[r²SCAN on r²SCAN+rVV10 geometries] amorphous SiBCN with 8 at.% H (Si28B24N54C8H10 model), reaction Si-N + H2O → Si-OH + H-N of one molecule with one Si-N bond, one typical site with d(Si–N) = 1.74 Å, CN(attacked Si) = 4 N, CN(leaving N) = 1 B + 2 Si, angles at N = 116° and 121° to this bond (remark: barely checked against measurements; the glass is a bond-switching model; other bonds change too; this glass's gap and easiest reactions may be those of defects; probably about 0.2 eV too low, to judge by coupled cluster on molecules; the attacked bond doesn't fully break): barrier height ΔE‡ relative to the infinitely separated molecule and glass = 1.52 eV, activation barrier ΔE‡ referenced to the molecule's most stable precursor state at the bond = 1.16 eV
[r2SCAN meta-GGA] rock salt Al0.67Sc0.33N with Ga on 25% of the cation sites, stress-free, one quasi-random Al20Sc16Ga12N48 cell: lattice constant a = 4.259 Å
[transition-state theory on ωB97M-V//r²SCAN+rVV10] amorphous HfO2 with 6.7×10¹⁴ OH/cm², (cyclopentadienyl)tris(dimethylamido)hafnium adsorbed on a full inhibitor layer of trichloro(propyl)silane (bound by Si(nPr)Cl3 + H* → SiC3H7Cl2* + HCl; 2.5 per nm²), less one molecule per cell,, 1.19 nm² surface unit cell, gas-phase pressure of 10 Pa (remark: not checked against measurements; one patch of a glass that a learned potential made; with estimated vibrations): log10 of the equilibrium fractional coverage by the intact molecule at 250 °C, ignoring reactions = -4.1
[RPBE//rev-vdW-DF2] the reaction RuO(acac)* → RuO* + acac* on Ru(10-15), acac: acetylacetonate (remark: this method puts whole depositions too far uphill): ΔE_rxn (species adsorbed separately) = -0.54 eV
[DFT-LDA] ytterbium-doped wurtzite AlN (25% of cation sites), zero stress, one Al36Yb12N48 special quasirandom structure (SQS), single-domain (remark: not checked against measurements): piezoelectric stress constant e33 = 2.20 C m⁻², piezoelectric stress constant e31 = -0.78 C m⁻², piezoelectric stress constant e15 = -0.36 C m⁻², e31,f = -1.92 C m⁻²
[CCSD(T)//ωB97X-D3(BJ)] gaseous AlH(iBu), name: hydrido(isobutyl)aluminium: adiabatic ionization energy (AIE) = 6.17 eV
[r²SCAN + Kubo-Greenwood on PBEsol geometries] ruthenium aluminide (RuAl) (Pm-3m, No. 221), randomly placed Cl atoms on Ru sites, concentration 24% on the ruthenium sublattice, 11.8 per 100 sites overall, frozen ions, orientationally averaged (remark: not checked against measurements; the true value may be far higher, owing to localization; the lattice partly rebuilt itself on relaxing): electrical resistivity in the T → 0 limit = 322 μΩ-cm, residual resistivity per unit defect concentration = 27 μΩ cm per % of sites
[r²SCAN+rVV10//rev-vdW-DF2] atomic hydrogen overlayer on the molybdenum (111) surface, surface cell area 1.2 nm²: E_form per adsorbate (mean, 17.5 nm⁻², H2(g) reference) = -0.55 eV
[transition-state theory on optB88-vdW//r²SCAN+rVV10 (no better than guessing on published processes)] clean (0001) surface of ruthenium versus AlN(0001) with 3/4 ML of NH2 and 1/4 ML of NH3 bound atop the surface Al atoms, initial uptake of (2,4-dimethylpentadienyl)(ethylcyclopentadienyl)ruthenium with no inhibitor, precursor partial pressure 10 Pa (remark: r2SCAN+rVV10 missed its lab check on sticking probabilities; first steps on ideal surfaces, not a film's selectivity; this approach missed its lab check on selectivity; uptake on AlN may be too high; uptake on Ru(0001) may be too high): orders of magnitude by which uptake on Ru(0001) is faster than on AlN at 150 °C = 25.0, orders of magnitude by which uptake on Ru(0001) is faster than on AlN at 250 °C = 21.2, orders of magnitude by which uptake on Ru(0001) is faster than on AlN at 350 °C = 18.6
[r²SCAN + Boltzmann transport with a constant mean free path] BCoW (Pnma, No. 62), at the r2SCAN equilibrium geometry, lattice constants ordered b < a < c (remark: not checked against measurements): orbital magnetoresistance with the field perpendicular to the current (three-axis average, field × mean free path = 100 T nm) = 2.1 %, orbital magnetoresistance with the field perpendicular to the current (three-axis average, field × mean free path = 1000 T nm) = 58 %, orbital contribution to the longitudinal magnetoresistance at Bλ = 100 T nm, averaged over x, y and z = 0.63 %, orbital contribution to the longitudinal magnetoresistance at Bλ = 1000 T nm, averaged over x, y and z = 12 %
[ωB97M-V//r²SCAN+rVV10] α-cristobalite SiO2(101) with 4.9 single silanols per nm², reaction O-HfCl3* + tBuOH → O-HfCl2(OtBu)* + HCl (co-reactant's ligand exchange; following O-H* + HfCl4 → O-HfCl3* + HCl; the grafted Hf is bonded to one O and one OH of the surface), 1.63 nm² cell (remark: not checked against measurements): adsorption energy of the reactant before it reacts (negative values mean binding) = -1.23 eV, ΔE_rxn from the separated reactants to the separated products = 0.04 eV, E(separated products, best site found) − E(separated reactants) = -0.17 eV, reaction energy ΔE, separated reactants → adsorbed products (before desorption) = -0.29 eV, energy needed to release the adsorbed product into the gas phase = 0.33 eV
[r²SCAN+rVV10] wurtzite GaN co-doped with Mg (8.33% of cation sites) and Zr (8.33% of cation sites), (0001) layer biaxially strained by +2%, one Ga40Mg4Zr4N48 quasirandom cell, no configurational averaging: theoretical density = 5.629 g/cc, effective polar phonon frequency perpendicular to the c axis = 514 cm⁻¹, effective polar phonon frequency for E ∥ c = 457 cm⁻¹
[HSE06 ΔSCF on r²SCAN+rVV10 geometries] pristine (-111) facet of m-ZrO2, surface Zr atom (bonded to 6 O and H; 0.8 Å below the adsorbate-free surface's top heavy atom; one of 2 alike) beside reacted trisilylamine (split into SiH3 (on O) and H6NSi2 (on Zr)), surface concentration Γ = 0.75 nm⁻² (remark: its lab check passed, but had no case like this; other products may be lower; less sure for a transition metal in a compound): binding energy offset of the zirconium 3d5/2 photoemission peak from the substrate's own peak = -0.14 eV
[r2SCAN meta-GGA] copper dialuminide (CuAl2) (I4/mcm, No. 140), free-standing 2.26 nm thick (110) film, [1-1-1] transport at 300 K, 21-atomic-layer slab with two Al-terminated surfaces, each cleaved 1.35 Å above the underlying Al layer (remark: not checked against measurements): ballistic electrical conductance per unit transverse length = 22.5 G₀/nm, ballistic conductance per unit area = 0.770 ×10¹⁵ S/m², ballistic conductance per unit area normalised by its bulk value = 0.806, ratio of electrical conductivity to that of the bulk for a common constant relaxation time = 0.630
[rev-vdW-DF2] dissociation of adsorbed RhO(Me-amd) into adsorbed RhO and adsorbed Me-amd on Rh(111), Me-amd: N,N'-dimethylacetamidinate (remark: this method puts whole depositions too far uphill): ΔE_rxn (species adsorbed separately) = 0.50 eV
[PBEsol on HSE06 geometries] ordered Hf0.5Zr0.5O2 (Pc, No. 7), La at the Hf position, polar orthorhombic phase, Hf and Zr in alternate (001) planes, charge +1, spin 1, about C1 symmetry, nucleus: Zr with 7 O at 2.03 to 2.28 Å, 7.62 Å from the atom with the most spin (remark: a lower, rearranged state exists; the defect's images may have set the spin's place): quadrupolar coupling constant of ⁹¹Zr = 23.1 MHz, net unpaired spin inside the atomic Voronoi polyhedron = 0.008 electrons
[LAK on r²SCAN geometries] amorphous indium gallium zinc oxide with an atomic ratio of In:Ga:Zn = 10:1:1, O atom (bonded to 3 In and 1 Zn; 3.32 Å from the defect) at interstitial H (charge -1; as a hydroxyl; nearest metals Ga at 2.4 Å, In at 2.8 Å, In at 3.0 Å, In at 3.1 Å and In at 3.1 Å) (remark: such values missed their lab check; a learned potential made the glass; metals trap two of the electrons, and in HSE06 such forms are almost never as stable as charge +1; includes a lasting rearrangement of the glass): C_Q (e²qQ/h) of ¹⁷O = 2.21 MHz
[r²SCAN+rVV10//rev-vdW-DF2] the reaction CHCHCHCCCH* → CHCHCHCC* + CH* on Si-terminated hexagonal MoSi2(10-11) (remark: not checked against measurements): ΔE_rxn (species adsorbed separately) = -0.44 eV
[scalar-relativistic r²SCAN] isolated W⁰–Tl⁰ atom pair, zero of energy at infinitely separated atoms, lowest electronic state obtained (remark: not checked against measurements; lacks spin-orbit coupling, which matters here): E_int at R = 2 Å = 4.431 eV, E_int at R = 2.2 Å = 1.048 eV, E_int at R = 2.4 Å = -0.608 eV, E_int at R = 2.6 Å = -1.337 eV
[r2SCAN meta-GGA] an interstitial O2 molecule in amorphous In-Zn oxide (In:Zn = 1:3), charge 0, as a triplet O2 molecule, with O bonded to no metal, and O bonded to Zn at 2.30 Å (remark: a learned potential made the glass): bond length d(O-O) = 1.219 Å, largest harmonic vibrational wavenumber with only the defect atoms free to move = 1455 cm⁻¹, Bader charge averaged over those O atoms = -0.10 e
[r²SCAN+rVV10] amorphous SiO2 with one OH group to six Si (modelled as Si36O75H6), reaction Si-O + HF → Si-F + H-O of one molecule with one Si-O bond, at one 1.62 Å bond picked as typical, with the attacked Si bonded to 4 O, and the leaving O to 2 Si at an angle of 131° to the bond (remark: the glass is a bond-switching model; the attacked bond doesn't fully break): computed band gap Eg at Γ for the transition structure = 5.96 eV, computed supercell band gap at Γ in the product state = 6.00 eV
[r²SCAN+rVV10] perovskite SrHfO3:Ba (6 Ba_Sr per 8 f.u.), single SQS, zero stress, space group P2/m (remark: not checked against measurements; its symmetry isn't settled): average Ba bond length = 2.920 Å, minimum first-shell bond length R_min of Ba = 2.814 Å, effective coordination number of Ba = 11.5, largest deviation of Ba from its ideal lattice site = 0.02 Å, average Sr bond length = 2.869 Å, minimum first-shell bond length R_min of Sr = 2.730 Å
[transition-state theory on RPBE//r²SCAN+rVV10] otherwise clean Si(001)-2×1, with one C atom in the nearest like top site that isn't bonded to the site, reaction H* + H* → H2(g) (recombinative desorption) at neighbouring atoms of two dimers in one row (Si-H and Si-H), 2.36 nm² cell (remark: r2SCAN+rVV10 missed its lab check on barriers; a bare dimer is flat rather than buckled in some state; a state with two lone dangling bonds may have a lower, spin-polarized form): log10 k (k in s⁻¹) at 400 °C = -1.3, log10 k (k in s⁻¹) at 600 °C = 2.2, log10 k (k in s⁻¹) at 800 °C = 4.4, log10 k (k in s⁻¹) at 1000 °C = 5.9
[transition-state theory on r²SCAN+rVV10] single Mo adatom on the W(110) surface whose outermost layer is one-quarter Pb (remark: not checked against measurements; the adatom is metastable, as it's lower once it enters or rearranges the surface; the added element's arrangement is assumed; the prefactor is assumed, and may be tenfold off): atomic exchange rate per path, adatom with surface atom, at 25 °C = 1e-15 s⁻¹, atomic exchange rate per path, adatom with surface atom, at 100 °C = 4.1e-10 s⁻¹, atomic exchange rate per path, adatom with surface atom, at 250 °C = 0.0010 s⁻¹, atomic exchange rate per path, adatom with surface atom, at 400 °C = 3.6 s⁻¹